Simulation summary

a free-standing (001) film of 6 cation layers cut from polar orthorhombic (Pca21) Hf0.5Zr0.5O2, polar axis c, Hf and Zr in alternate planes, with 1 × (O²⁻ added on the positive face and O²⁻ taken off on the negative face) per 26 Å² cell, faces named by its polarization as cut / LDA on r²SCAN+rVV10 geometries (remark: not checked against measurements; the film left that phase as it relaxed, and what it became depends on the search; rough, as the bare film leaves this phase) / (E − E$_{bare}$)/N for N charge pairs placed on the film's surfaces -0.568 eV
free-standing (001) slab of polar orthorhombic (Pca21) HfO$_{2}$ with 8 cation layers, 1 O²⁻ relocated to the positive face from the negative face for every 52 Å², 1 by 2 surface cell, polar direction parallel to c / r²SCAN on r²SCAN+rVV10 geometries (remark: not checked against measurements; rough, as the bare film leaves this phase) / (E − E$_{bare}$)/N for N charge pairs placed on the film's surfaces 3.813 eV
free-standing (111) slab of polar orthorhombic (Pca21) ZrO$_{2}$ with 5 cation layers, c-axis polarization, 3 H$_{2}$O added to each side of the slab, in-plane cell area 46 Å² / r²SCAN on r²SCAN+rVV10 geometries (remark: the same calculation in r2SCAN+rVV10 missed its lab check; includes the effect of the field from its faces' net charge) / average adsorption energy E$_{ads}$ per H$_{2}$O molecule, referenced to the clean slab (negative if favourable) -1.250 eV